First-principles data

tetragonal Sc4S5 (I4/m) / r2SCAN / magnetic moment 0.00 μB/atom
Ca2BeGe2O7 (P-421m) / PBEsol / magnetic moment 0.00 μB/atom
triclinic LaHgMo2O8 (P-1) / r2SCAN / magnetic moment 0.00 μB/atom
Rb2Pb2O3 (R-3m) / HSE06 / magnetic moment 0.00 μB/atom
tetragonal CuGaI4 (I-4) / r2SCAN+rVV10 / magnetic moment 0.00 μB/atom
orthorhombic CaHfRu6B4 (Pmmm) / r2SCAN / magnetic moment 0.00 μB/atom
K2PtS2 (Immm) / r2SCAN / magnetic moment 0.00 μB/atom
CsCuHfSe3 (Cmcm) / r2SCAN+rVV10 / magnetic moment 0.00 μB/atom
hexagonal CsKPt (P63/mmc) / r2SCAN+rVV10 / magnetic moment 0.00 μB/atom
tetragonal CsPd4PTe2 (P4/mmm) / r2SCAN / magnetic moment 0.00 μB/atom
cubic Li6MgF8 (Fm-3m) / r2SCAN / magnetic moment 0.00 μB/atom
orthorhombic In3ICl2 (Cmcm) / r2SCAN+rVV10 / magnetic moment 0.00 μB/atom
hexagonal CsAgTe (P63/mmc) / r2SCAN+rVV10 / magnetic moment 0.00 μB/atom
orthorhombic ScTaO4 (Pnc2) / r2SCAN / magnetic moment 0.00 μB/atom
monoclinic AuOCl (P21/c) / r2SCAN+rVV10 / magnetic moment 0.00 μB/atom
orthorhombic CsK2CuSi4 (Ama2) / PBEsol / magnetic moment 0.00 μB/atom